HSE06 (partly with r2SCAN force constants) + T-matrix and Boltzmann transport gives a Cd_Si center in 3C-SiC (charge -2, no free-carrier scattering, 1e20 defects/cm³) (remark: the same calculation in r2SCAN missed its lab check on dopants that give free carriers; the defect's scattering is probably a little low; may not be converged in the phonon mesh; from a small supercell, whose images affect the defect strongly) a lattice thermal conductivity at 300 K (with only the defect's force-constant change) of 331 W/(m K).